Computed values

According to r2SCAN+D3(BJ), monoclinic C₈H₁₈N₂Te₄ in C2/m, monoclinic (+0.75% biaxial strain in the (100) plane) has a unit-cell parameter a of 15.84 Å, a lattice constant b of 7.535 Å, a cell length c of 7.470 Å, a ρ of 2.435 g/cc, a mean nearest-neighbor separation of 1.229 Å and a shortest center-to-vertex distance in the H coordination polyhedron of 1.055 Å. According to HSE06, orthorhombic NiSeO₃ in Pnma, orthorhombic (-3% biaxial strain in the (001) plane) (remark: not the ground state) has a unit-cell parameter a of 5.725 Å, a lattice constant b of 7.318 Å, a cell length c of 5.064 Å, a ρ of 5.813 g/cc, a mean nearest-neighbor separation of 1.779 Å and a shortest center-to-vertex distance in the O coordination polyhedron of 1.712 Å. According to HSE06, rhombohedral Ga₄BP₅ in R3m, rhombohedral has a unit-cell parameter a of 3.740 Å, a cell length c of 46.11 Å, a ρ of 3.965 g/cc, a mean nearest-neighbor separation of 2.240 Å, a shortest center-to-vertex distance in the Ga coordination polyhedron of 2.320 Å and a longest Ga bond length in the first coordination shell of 2.360 Å. At the r2SCAN level, Ir2Rh3Pt2 in C2/m shows a unit-cell parameter a of 8.620 Å, a lattice constant b of 3.850 Å, a cell length c of 6.088 Å, a ρ of 17.99 g/cc, a mean nearest-neighbor separation of 2.694 Å and a β (conventional cell) of 98.24 degrees.